With DFT (r2SCAN), we obtain for C$_4$H$_7$BrINTe$_2$ in Cc, #9 (at 3 GPa) a direction-averaged hole mass m$_h$ (harmonic mean) of 2.363 m_e.
Calculations on Ca$_2$IrPtO$_6$ in P$\bar{3}$m1, #164 with DFT (r2SCAN) yield a formation energy of -1.5 eV/atom.
Calculations on MgMn4Se2Te3 in I-4m2 (no spin) with hybrid DFT (HSE06) yield a calculated E$_g$ of 0.0 eV.
Calculations on In$_4$Co in Ibam, #72 (on the lattice of Mg4Co) with HSE12 yield a calculated E$_g$ of 0.0 eV.
With MS1, we obtain for PtIn2SnO6 in R3 a calculated E$_g$ of 0.0 eV.
With GFN1-xTB (tight binding), we obtain for AlB$_3$N$_4$ in Amm2, #38 (remark: doubtful) a direction-averaged hole mass m$_h$ (harmonic mean) of 1.632 m_e.
Calculations on Nb$_3$Si$_5$C$_8$ in P3m1, #156 (at 4 GPa) with SevenNet-l3i5 (machine-learned potential) yield a volume per atom of 12 Å³/atom.
Calculations on Ba2Nb5O9 in P4/mmm (+0.75% biaxial strain in the (100) plane) with BLYP yield a density of electronic states g(E) within roughly 0.4 eV on either side of the Fermi level of 0.214 states/eV per atom.
With WC, we obtain for AgAu2InBi2 in P-4m2 a density of electronic states g(E) within roughly 0.2 eV on either side of the Fermi level of 0.403 states/eV per atom.
With HSE06+D3, we obtain for C$_7$H$_8$O$_2$Se in P$\bar{1}$, #2 (remark: doubtful) a direction-averaged hole mass m$_h$ (harmonic mean) of 2.796 m_e.
With MACE-MPA-0 (machine-learned potential), we obtain for Co$_2$Pt$_2$NiAl$_5$ in Amm2, #38 (-1.2% uniaxial strain along [010]) a strain energy of 0.663 meV atom⁻¹ and a longitudinal stress in uniaxial tension (+) or compression (−) of -1.276 GPa.
With DFT (r2SCAN), we obtain for barium silicofluoride (BaSiF$_6$) in Fm$\bar{3}$m, #225 an electron band mass of 0.63 m_e.
Calculations on FeNi$_5$ in P$\bar{6}$2m, #189 with DFT (r2SCAN) yield a calculated E$_g$ of 0.0 eV.
Calculations on MgAgZn$_2$Te$_4$ in Ama2, #40 with PET-OMat-S (machine-learned potential) yield a lowest optical phonon frequency at Γ (imaginary shown as negative) of 28.31 cm-1.
Calculations on Fe$_2$Co$_3$Cu$_3$ in P$\bar{4}$m2, #115 (-1% uniaxial strain along [110]) with DFT (PBEsol) yield a density of electronic states g(E) within roughly 0.2 eV on either side of the Fermi level of 0.701 states/eV per atom, a spin polarisation near the Fermi level of -50.97 %, a maximum local spin moment of 2.639 μ_B, a strain energy of 0.823 meV atom⁻¹ and a longitudinal stress in uniaxial tension (+) or compression (−) of -2.299 GPa.
With GW (G0W0 from HSE06), we obtain for CAl$_4$Cl$_6$O in R3m, #160 (at 1 GPa) a calculated E$_g$ of 4.6 eV.
With r2SCAN+D4, we obtain for C6H3F3 in C2/c (at 1.5 GPa) (remark: doubtful) a direction-averaged hole mass m$_h$ (harmonic mean) of 3.735 m_e.
With DFT (PBEsol), we obtain for RuGaC in P2$_1$/m, #11 a formation energy of 0.5 eV/atom.
Calculations on SrCuSeF in P4/nmm, #129 (-0.75% biaxial strain in the (001) plane) with MS2 yield an onset energy of strong light absorption (abs. coeff. 10/μm) of 2.882 eV, a power reflection coefficient at 589 nm of 21.67 %, a refractive index at 589 nm of 2.734, a 589 nm extinction coefficient of 0.136, a refractive index at 193 nm of 2.773 and a 193 nm extinction coefficient of 1.767.
Calculations on Mg$_3$WN$_4$ in C2/m, #12 with HSEsol yield a calculated minimum direct band gap of 3.659 eV.
Calculations on VW$_2$MoSe$_8$ in Imm2, #44 with GFN1-xTB (tight binding) yield a density of electronic states g(E) within roughly 0.4 eV on either side of the Fermi level of 0.576 states/eV per atom.
Calculations on MnFe$_5$Cd$_4$ in P4/mmm, #123 (on the lattice of MnFe5Ga4) with DFT (PBEsol) yield a density of electronic states g(E) within roughly 0.2 eV on either side of the Fermi level of 0.878 states/eV per atom, a spin polarisation near the Fermi level of -20.23 %, a maximum local spin moment of 1.993 μ_B, a magnetocrystalline anisotropy energy (positive for an easy axis) of 0.027 meV atom⁻¹, a magnetocrystalline anisotropy constant K (K > 0 for an easy axis) of 0.382 MJ/m³ and a m$_L$ (most magnetic element) of 0.055 μ_B.
Calculations on CaNi$_2$GeSi in P4/nmm, #129 (on the lattice of CaPt2GeSi) with DFT (r2SCAN) yield a density of electronic states g(E) within roughly 0.2 eV on either side of the Fermi level of 0.579 states/eV per atom.
Calculations on Pt$_3$Mg$_7$ in Im$\bar{3}$m, #229 with OFR2 (remark: doubtful: it includes the strain energy of another functional's geometry) yield a formation energy of -0.6 eV/atom.